Task: estimate the r²SCAN result for a (131) slab of Cu2Au intermetallic (space group No. 63).
Answer: vacuum work function 4.90 eV

Task: estimate the r²SCAN result for the Ti5ON4(105) surface (space group No. 71).
Answer: vacuum work function 2.66 eV